DFT results

| Formula | System | Method | Remark | Result |
|---|---|---|---|---|
| Ru(0001) with one hcp-bound O atom per four top-layer Ru atoms (2×2 periodicity) | surface Ru atom (bonded to O and 9 Ru, and to I of the adsorbate; 1.1 Å below the adsorbate-free surface's top heavy atom; one of 3 alike) beside reacted HI (split into I (on Ru) and H (on Ru)), adsorbate coverage of 0.99 per nm² | r2SCAN+rVV10 | other products may be lower | bond length Ru-O 2.02 Å; shortest bond length Ru-Ru 2.59 Å; longest bond length Ru-Ru 2.82 Å; bond length Ru-I (to the adsorbate) 2.74 Å |
| silicon-I | Al_{Si}-S_{Si} associate, charge +1, atom: Si with 3 Si at 2.35 to 2.37 Å and 1 S at 2.39 Å, 2.4 Å from the defect | r2SCAN ΔSCF | such values missed their lab check; one k-point can split like atoms by about 0.3 eV; the frozen core may make Si's shifts 10 to 20% too large; less sure, as charge may have moved towards the hole | core-level Si 2p binding-energy shift (relative to the perfect crystal) 1.29 eV; final-state (screening) part of the Si 2p shift (relative to the perfect crystal) -0.06 eV |
| gas-phase reaction GaMe2Cl + NH3 → GaMeCl(NH2) + CH4 | - | r2SCAN-D4//PBE0-D3(BJ) | not checked against measurements; the barrier from the reactants' complex may be much higher | activation enthalpy at 298 K (one step, from separated reactants) 64.1 kJ/mol |
| the reaction CH3C(C)O* → CH2C(C)O* + H* on Mo(110) | - | r2SCAN+rVV10//rev-vdW-DF2 | not checked against measurements | reaction energy (each species adsorbed separately) -0.32 eV |
| P21/c monoclinic ZrO2 with 12.5% La and 6.25% Ti cation-site substitution and 3.12% compensating O-site vacancies | zero stress, one Zr26La4Ti2O62 special quasirandom structure (SQS) | r2SCAN+rVV10 | - | density 5.797 g/cm³; effective polar phonon frequency 309 cm-1 |
| gas-phase dissociative ionization e⁻ + Ta(NEtMe) → Ta + NEtMe⁺ (rearranged) + 2 e⁻ | - | r2SCAN-D4//ωB97X-D3(BJ) | not checked against measurements; an atom's spin-orbit lowering may be too small | thermochemical threshold energy at 0 K 9.03 eV |
| freestanding (112)-oriented tetragonal Hf0.5Zr0.5O2 (P42/nmc) thin film with a thickness of 8 cation layers | indexed with a = 3.6 Å, b = 3.6 Å, c = 5.2 Å, alternating Hf/Zr planes, +3% in-plane biaxial strain, unpassivated | HSE06 on r2SCAN+rVV10 geometries | not checked against measurements | energy of the equally strained crystal that it was cut from relative to the bulk monoclinic (P21/c) phase without strain 167.7 meV per cation |
| Ca-V co-doped wurtzite AlN with 8.33% Ca and 4.17% V on the cation sites | stress-free, single Al42Ca4V2N48 special quasirandom structure, lowest-barrier path found without constraints for polarization reversal in 48 formula units | DFT-PBEsol | not checked against measurements | switching barrier 65.6 meV per formula unit |